With hybrid DFT (HSE06), we obtain for GaAl4P5 in I-4m2 (fixed GaAl4As5 cell) a calculated energy band gap of 2.4 eV.
Calculations on Ti2S3Se in Pm with vdW-DF-cx yield a volume per atom of 20 Å³/atom.
With DFT (r2SCAN), we obtain for P2S2Se in Immm a formation energy of 0.2 eV per atom.
With r2SCAN+SOC, we obtain for BAl4AsSb4 in R3m (remark: doubtful: it includes the strain energy of another functional's geometry) a formation energy of 0.0 eV per atom.
With PET-MAD-S 1.6 (machine-learned potential), we obtain for ZrSnSi2CGe3 in Cm a bulk elastic modulus of 80 GPa.
With MS-PBEl, we obtain for rock-salt ZrC (under biaxial strain of +3% in the (110) plane) a density of states N(E) averaged over approximately E_F ± 0.2 eV of 0.144 states/eV per atom, a strain energy of 34.12 meV/atom and an average in-plane stress (σ_xx + σ_yy)/2 (tensile > 0) of 13.41 GPa.
With GAM, we obtain for SrLaPd2 in P4/mmm a volume per atom of 27 Å³/atom.
Calculations on Cd3ZnSe2Te2 in R3m with PET-OMat-S (machine-learned potential) yield a bulk elastic modulus of 40 GPa.
Calculations on In2Al5P3Sb4 in R3m with DFT-PBEsol yield a formation energy of -0.2 eV per atom.
Calculations on MnCo4Ga3 in R-3m (under biaxial strain of -1.2% in the (0001) plane) with DFT-PBEsol yield a volume per atom of 11 Å³/atom.
With PET-OMat-S (machine-learned potential), we obtain for Hf2InGa in Amm2 a volume per atom of 20 Å³/atom.
Calculations on LaAlBr6 in Fm-3m with EV93 (remark: doubtful) yield a m_h* (harmonic average over directions) of 1.525 m_e.